First-principles data

The etch step *TiF + HF(g) → *TiF-F + H (on 1 O) (HF splitting its H-F bond) on surface-fluorinated rutile TiO2(110) with F coverages of 5.2 nm⁻² (terminal) and 5.2 nm⁻² (bridging) (1.15 nm² supercell) was studied in HSE06-D3(BJ)//r2SCAN+rVV10 (remark: not checked against measurements; an adsorbed atom ends beneath the surface; other bonds change too; sensitive to the slab's thickness; the surface is metastable, as it has a lower form), where its relative energy of the most energetically favourable product found for the same dissociation (separated reactants taken as zero, bonding possibly unlike that in the equation) equals 0.33 eV.
The etch step CF3I(g) → CF3 (near the surface, with no covalent bond to it) + I (on 2 Ni) (CF3I breaking its C-I bond) on unpassivated NiO(100) surface (1.38 nm² supercell) was studied in HSE06-D3(BJ)//r2SCAN+rVV10 (remark: not checked against measurements; no Hubbard U; other bonds change too), where its relative energy of the most energetically favourable product found for the same dissociation (separated reactants taken as zero, bonding possibly unlike that in the equation) equals -1.80 eV.
Within r2SCAN+rVV10, the etch step CH3F(g) → CH3 (on 1 Si) + F (on 1 Si) (CH3F breaking its C-F bond) on bare 4H-SiC(11-20) (1.07 nm² cell) (remark: not checked against measurements) is found to have a relative energy of the most energetically favourable product found for the same dissociation (separated reactants taken as zero, bonding possibly unlike that in the equation) of -4.38 eV.